Computed values

Crystal, Symmetry, System, Method, Density of states within about 0.2 eV of the Fermi energy [states/eV per atom]
molybdenum disilicide, "Cmcm, orthorhombic", -, r2SCAN+rVV10, 0.348
Al1 Au6 Pd1, "I4/mmm, tetragonal", in the MgPdAu6 lattice, TM, 0.305